DFT results

gaseous MnCp(CO)2(CNMe), name: dicarbonyl(cyclopentadienyl)(methyl isocyanide)manganese / ωB97X-D3(BJ) / net atomic charge of manganese in the Hirshfeld scheme: 0.00 e / Hirshfeld charge on the Cp ligand: 0.03 e / Hirshfeld charge on each CO ligand: -0.08 e / Hirshfeld fragment charge, CNMe: 0.13 e
gaseous MnCp(CO)(NH3), name: ammine(carbonyl)(cyclopentadienyl)manganese / ωB97X-D3(BJ) (remark: a ground state's spin is unsure) / net atomic charge of manganese in the Hirshfeld scheme: 0.08 e / Hirshfeld charge on the Cp ligand: -0.12 e / Hirshfeld charge on the CO ligand: -0.23 e / ammine ligand charge (Hirshfeld): 0.27 e / Hirshfeld spin population on the Mn atom: 2.06 / total Hirshfeld spin population of the C5H5 fragment: 0.07